First-principles data

Task: estimate the r2SCAN result for Pnma Rh2Si(010) under a thin melt-quenched TiN layer (45 atoms/nm² layer, averaged over 2 samples, 80 Å² surface cell) (remark: a learned potential made the layer).
Answer: d(Rh–N), mean over bonds between added atoms and substrate 2.15 Å, d(Rh–Ti), mean over bonds between added atoms and substrate 2.91 Å and d(Si–Ti), mean over bonds between added atoms and substrate 2.81 Å

Task: estimate the r2SCAN result for N adatom on MnP-type RhSi(010), one per surface cell (A = 142 Å² per surface cell).
Answer: d(Rh–N), mean over bonds between added atoms and substrate 2.35 Å and d(Si–N), mean over bonds between added atoms and substrate 1.76 Å